First-principles data

1. the gas-phase ligand exchange HfF4 + In(CH3)3 → Hf(CH3)F3 + In(CH3)2F: ωB97M-V//ωB97X-D3(BJ) (remark: not checked against measurements) enthalpy change of the reaction at 298 K 93.1 kJ mol⁻¹, Gibbs free energy change for the reaction at 100 °C and 1 bar 89.4 kJ mol⁻¹, Gibbs free energy change for the reaction at 200 °C and 1 bar 88.2 kJ mol⁻¹, Gibbs free energy change for the reaction at 300 °C and 1 bar 86.9 kJ mol⁻¹, Gibbs free energy change for the reaction at 400 °C and 1 bar 85.6 kJ mol⁻¹
2. a single Ge adatom on W(110): transition-state theory on PBEsol with r2SCAN+rVV10's prefactor (remark: the same calculation in r2SCAN+rVV10 missed its lab check on barriers) hopping rate per path in the easiest direction at 25 °C 23 s⁻¹, hopping rate per path in the easiest direction at 100 °C 4000 s⁻¹, hopping rate per path in the easiest direction at 250 °C 1.4e+06 s⁻¹, hopping rate per path in the easiest direction at 400 °C 3.7e+07 s⁻¹
3. MgSiO3 glass, reaction Mg-O + NH3 → Mg-NH2 + H-O of one molecule with one Mg-O bond, at one 2.09 Å bond picked as typical, with the attacked Mg bonded to 5 O, and the leaving O to 1 Si and 3 Mg at angles of 91°, 95° and 104° to the bond: r2SCAN+rVV10 (remark: a learned potential made the glass; a higher saddle may lie on the way) computed Eg(Γ) at the transition state 4.09 eV
4. clean Si(111)-(2×2) adatom–rest-atom surface, In atom (in CH3In; bonded to C, and to 2 Si of the surface) of reacted InMe3 (split into CH3In (on Si) and 2 × CH3 (on Si)), coverage 0.65 per nm²: r2SCAN+rVV10 (remark: the real surface's full reconstruction is left out; other products may be lower) indium–carbon bond length 2.17 Å, shortest In–Si bond length to the surface 2.59 Å, longest In–Si(surf) bond length 2.66 Å, vertical distance above the highest heavy atom of the adsorbate-free surface 1.2 Å
5. amorphous Al2O3 surface with OH at an areal density of 7.2 nm⁻², C atom (bonded to 2 H, N and C; one of 8 alike) of intact adsorbed Hf(NEt2)4, coverage 0.45 per nm²: r2SCAN ΔSCF on r2SCAN+rVV10 geometries (remark: not checked against measurements; one small patch, and a learned potential made the glass; the surface is metastable, as it has a lower form; at best metastable, as a reacted form is lower) core-level C 1s binding-energy shift (relative to C bonded to 2 H, N and C in gaseous Hf(NEt2)4, a mean over 8 such atoms) -0.85 eV, initial-state part of the C 1s shift (relative to C bonded to 2 H, N and C in gaseous Hf(NEt2)4, a mean over 8 such atoms) -0.26 eV, final-state (screening) part of the C 1s shift (relative to C bonded to 2 H, N and C in gaseous Hf(NEt2)4, a mean over 8 such atoms) -0.59 eV
6. amorphous ternary oxide containing gallium and zinc in a mole ratio of 5 to 1, O atom (bonded to 3 Ga; 3.19 Å from the defect) at interstitial H (charge -1; as a hydroxyl; nearest metals Ga at 2.4 Å, Ga at 2.5 Å, Ga at 2.9 Å, Ga at 3.0 Å and Ga at 3.2 Å): HSE06 on r2SCAN geometries (remark: such values missed their lab check; a learned potential made the glass; metals trap two of the electrons; includes a lasting rearrangement of the glass; the sign means little, as η is near 1) C_Q(¹⁷O) 4.56 MHz
7. adsorbate-free Ir(111) surface, ordered monolayer of the thiol C6H6S (R-SH → RS* + ½ H2, R = phenyl), 5.24 molecules per nm², 2 per cell: r2SCAN+rVV10 on rev-vdW-DF2 geometries (remark: this kind of calculation missed its lab check; such changes were mostly too negative) change in work function after coating (Δφ) -2.65 eV
8. clean InAs(110), C atom (in C2H6Al; bonded to 3 H and Al; C-Al 1.98 Å) of the adsorbed product of the step AlMe3 → AlMe2* + Me*, coverage 0.64 per nm²: HSE06 ΔSCF on r2SCAN+rVV10 geometries (remark: its lab check passed, but had no case like this; the product may have lower forms) BE(C 1s) relative to E_vac of the surface prior to adsorption (single-line experimental calibration) 288.31 eV
9. Si–O bond cleavage in Si(OSiH3)(OH)2-OH (a cluster model of SiO2) by H3PO4 together with H3O⁺ in aqueous solution, 3 further explicit waters, etchant at 1 mol/L, its parts already together, an alternative to the lowest path found, associative path: ωB97M-V/C-PCM//B3LYP-D4 (remark: this method missed its lab check) free energy of activation ΔG_act (25 °C, max. rise from reactants or any prior minimum) 72.8 kJ mol⁻¹
10. amorphous ternary oxide containing indium and gallium in a mole ratio of 2 to 1, O atom (bonded to 3 In and 1 Ga; 3.24 Å from the defect) at interstitial H (charge +1; as a hydroxyl; nearest metals In at 2.3 Å, In at 2.5 Å, In at 2.8 Å, In at 2.8 Å and In at 2.8 Å): LAK on r2SCAN geometries (remark: such values missed their lab check; a learned potential made the glass) C_Q(¹⁷O) -2.25 MHz
11. ruthenium monosilicide [Pm-3m, #221], diffusion of interstitial Pt: r²SCAN (remark: not checked against measurements) activation energy for migration in three dimensions 0.56 eV, highest saddle-point energy along the Pt diffusion path relative to bulk Pt 8.38 eV, energy of the true interstitial relative to the lowest-energy configuration, in which it occupies a host site 0.32 eV, interstitial migration energy Em along a path that never takes a substitutional site 0.24 eV
12. clean GaAs(110), C atom (bonded to 3 H and Pt; C-Pt 2.06 Å; one of 2 alike) of intact adsorbed Pt(MeCp)Me3, coverage 0.74 per nm²: r2SCAN on r2SCAN+rVV10 geometries (remark: partly dissociated, with a bond stretched by over 18%) net Bader charge of the carbon atom in the ground state -0.07 e, range of initial-state C 1s core-level shifts among like atoms (max − min) 0.33 eV